{"compound": "β-gallium oxide", "space_group": "C2/m", "system": "Se substitutional on O (Se_O), O site with 3 Ga ligands, mean bond length 1.91 Å, net spin moment 1 μB when the charge is +3 and 0 μB when it is +2", "method": "DD-r2SCAN", "remark": "one charge is never the lowest (negative U); the host also self-traps holes; such barriers missed their lab check, and real ones can be far lower", "classical barrier for hole capture at charge state +2 (configuration-coordinate diagram) [eV]": 0.02, "Marcus barrier for valence-band hole capture by the +2 charge state [eV]": 0.01}